compound & functional & remark & result \\
\hline
orthorhombic BaTiO3(010)/cubic BaSnO3(110), fit 2 & r²SCAN+rVV10 & - & work of separation (WoS) 3.03 J m-2; minimum interfacial distance 2.04 Å; interfacial dipole shift -0.454 eV \\
Co3Ir on amorphous Al2O3 & r²SCAN & a learned potential made the glass & work function Φ of the detached electrode 4.45 eV; rigid work of separation 1.81 J m-2 \\